Q: What does r²SCAN with HSE06's shift give for amorphous Ge33S50Te17 (remark: a learned potential made the glass; this method failed a lab check: Tauc gap, between like materials)?
A: The calculated Tauc gap is 1.43 eV.

Task: estimate the r²SCAN with HSE06's shift result for amorphous Si33Te67 (remark: a learned potential made the glass; this method failed a lab check: Tauc gap, between like materials).
Answer: calculated Tauc gap 1.30 eV

Task: estimate the r²SCAN+rVV10 result for amorphous Hf52Sc48 oxynitride with 50% N (remark: a learned potential made the glass).
Answer: mass density 7.299 g cm⁻³, Young's modulus of elasticity 155 GPa, average coordination number of the cations 5.66, average distance between bonded atoms 2.142 Å and formation energy per atom (E_form) -2.73 eV atom⁻¹

Task: estimate the r²SCAN+rVV10 result for amorphous Si56La36Al8 oxynitride with 15% N (remark: a learned potential made the glass).
Answer: mass density 4.294 g cm⁻³, Young's modulus of elasticity 93.2 GPa, average coordination number of the cations 5.21, average distance between bonded atoms 2.115 Å and formation energy per atom (E_form) -3.02 eV atom⁻¹

Q: What does r2SCAN meta-GGA give for non-crystalline titanium-zirconium-calcium (42 at.% Ti, 32 at.% Zr and 26 at.% Ca) (remark: a learned potential made the glass)?
A: The mass density is 3.917 g cm⁻³, the average coordination number Z is 12.0, the average distance between bonded atoms is 3.247 Å and the formation energy per atom (E_form) is 0.249 eV atom⁻¹.

Task: estimate the r²SCAN with HSE06's shift result for Si-K-Na-O glass (cation ratio Si:K:Na = 60:25:15) (remark: a learned potential made the glass).
Answer: calculated Tauc gap 5.75 eV and n at 633 nm 1.470

Task: estimate the r²SCAN with HSE06's shift result for amorphous Sb50As20S21Te9 (remark: a learned potential made the glass).
Answer: n at 1550 nm 4.554

Q: What does r2SCAN meta-GGA give for tungsten-zirconium-boron-nitrogen glass (53 at.% W, 30 at.% Zr, 10 at.% B and 7 at.% N) (remark: a learned potential made the glass)?
A: The mass density is 12.73 g cm⁻³, the average coordination number Z is 11.8, the average distance between bonded atoms is 2.875 Å and the formation energy per atom (E_form) is -0.00500 eV atom⁻¹.

Q: What does r²SCAN+rVV10 give for Hf-Lu-Ta-O glass (cation ratio Hf:Lu:Ta = 38:38:24) (remark: a learned potential made the glass)?
A: The mass density is 9.090 g cm⁻³, the Young's modulus of elasticity is 127 GPa, the average coordination number of the cations is 6.23, the average distance between bonded atoms is 2.127 Å and the formation energy per atom (E_form) is -3.57 eV atom⁻¹.

Q: What does r2SCAN meta-GGA give for non-crystalline cobalt-iron-boron (51 at.% Co, 17 at.% Fe and 32 at.% B) (remark: a learned potential made the glass)?
A: The mass density is 7.768 g cm⁻³, the average coordination number Z is 11.8, the average distance between bonded atoms is 2.350 Å and the formation energy per atom (E_form) is -0.0282 eV atom⁻¹.

Q: What does r²SCAN with HSE06's shift give for Si₂₃.₇B₁₅.₂O₄₂.₈N₁₈.₃ glass (remark: a learned potential made the glass)?
A: The calculated Tauc gap is 5.41 eV and the n at 633 nm is 1.603.

Task: estimate the r²SCAN with HSE06's shift result for Si₃₅.₃Al₃.₅O₃₁.₈N₂₉.₄ glass (remark: a learned potential made the glass).
Answer: calculated Tauc gap 4.85 eV and n at 633 nm 1.760

Task: estimate the r²SCAN+rVV10 result for germanium-antimony-tellurium-selenium glass (27 at.% Ge, 15 at.% Sb, 29 at.% Te and 29 at.% Se) (remark: a learned potential made the glass).
Answer: mass density 5.243 g cm⁻³, Young's modulus of elasticity 23.2 GPa, average coordination number Z 2.75, average distance between bonded atoms 2.628 Å and formation energy per atom (E_form) -0.0745 eV atom⁻¹

Task: estimate the r²SCAN with HSE06's shift result for Hf₃₁.₈Lu₅.₆O₄₃.₈N₁₈.₈ glass (remark: a learned potential made the glass).
Answer: calculated Tauc gap 3.72 eV and n at 633 nm 2.307